Simulation summary

| Crystal | Symmetry | Case | Theory | Remark | Result |
|---|---|---|---|---|---|
| monoclinic InGaZnO4 (indium gallium zinc oxide) | No. 10 | Hf_In-Li_Zn complex, ordered cations, ground-state configuration in each charge state | HSEsol | the pair may not be bound; not checked against measurements | relaxation volume (charge +2, Fermi level at the valence band top) 3.0 Å³; relaxation volume (charge +2, Fermi level at the conduction band bottom) 10.2 Å³ |
| cubic Y2O3 | Ia-3 | F on O's site next to a vacancy of Y, in its lowest form at each charge | DFT (r2SCAN) | not checked against measurements | relaxation volume (charge -2, Fermi level at the valence band top) 10.2 Å³; relaxation volume (charge -2, Fermi level at the conduction band bottom) 1.5 Å³; slope of the formation energy with tensile biaxial strain in the (001) plane (charge -2, Fermi level at the valence band top, minimum over orientations) -111 meV/%; slope of the formation energy with tensile biaxial strain in the (001) plane (charge -2, Fermi level at the valence band top, maximum over orientations) -80 meV/%; slope of the formation energy with tensile strain under uniaxial stress along [110] (charge -2, Fermi level at the valence band top, minimum over orientations) -79 meV/%; slope of the formation energy with tensile strain under uniaxial stress along [110] (charge -2, Fermi level at the valence band top, maximum over orientations) 11 meV/% |